Calculated properties

Pnma SrH2(100) on I41/a CaMoO4(001)
functional: r²SCAN+rVV10
work of separation: 1.06 J/m2
smallest cross-interface atomic separation: 2.38 Å
interface dipole potential step ΔV: -0.49 eV

pyrite-type RuTe2(111) grown on rhombohedral Al2O3(0001)
functional: r²SCAN+rVV10
work of separation: 0.58 J/m2
smallest cross-interface atomic separation: 2.79 Å
interface dipole potential step ΔV: -1.06 eV